DFT results

Compound  Symmetry  Case  Theory  Remark  Mean electron mass [m_e]
N  C2/m  at 0.5 GPa  r2SCAN+D3(BJ)  -  1.78
C4H16B5NO11  P1  under biaxial strain of +1.5% in the (001) plane, other dimensions fixed  HSE12  -  0.73
Na2MgZrSeS3  Pm  -  DFT-HSE06  -  0.51
ordered In0.2Sc0.8N  I4/m  ε_biax = -0.75% in the (001) plane  DFT-PBEsol  -  0.54
BaGa4O7  Pmn21  +1% biaxial strain in the (001) plane  DFT-PBEsol  -  0.33
MnGe4Se5  I4  -  DFT-r2SCAN  not the ground state; doubtful  0.24
Na5H4F  R-3m  -0.5% biaxial strain in the (0001) plane  mBJ  -  0.66
Li3NbO4  P2/c  -  DFT-r2SCAN  -  1.71
C6H8Te4  P1  at 4 GPa  rev-vdW-DF2  -  0.74
Li7TaO6  R3  ε_biax = +1% in the (10-10) plane  DFT-HSE06  doubtful  2.41
CuGaSi2O6  R3  ε_biax = -2% in the (0001) plane  DFT (LDA)  -  0.39
Zr2Pt2GaBi  I-42d  ε_biax = -1% in the (110) plane  DFT-HSE06  -  0.73